## cubic sodium hexafluoroarsenate(V) (Fm-3m)
DFT (PBE) results
K$_{0}$: 24 GPa

## trigonal K$_{3}$ClI$_{2}$ (P-3m1)
DFT (PBEsol) results
K$_{0}$: 14 GPa

## bismuth aluminum oxide (BiAl3O6) (R3)
DFT (PBE) results
K$_{0}$: 172 GPa

## cubic perovskite BaMoO$_{3}$
r2SCAN meta-GGA results
K$_{0}$: 194 GPa